Calculated properties

Nb8V2Mo, (100) film, about 8 Å thick (on the ordered crystal's own axes), with W for the outermost V by HSE06 => work function 4.1 eV
Ni<sub>7</sub>Pt<sub>5</sub>(001) [C2/m, #12], 16.4 Å thick film by r2SCAN (remark: doubtful) => work function 5.1 eV